Simulation summary

r2SCAN+D3(BJ) predicts that 2H-VTe2 has a calculated band gap of 0.00 eV.
PBEsol gives rhombohedral Zr2VNi3 (space group R-3m) a formation energy of -0.35 eV/atom.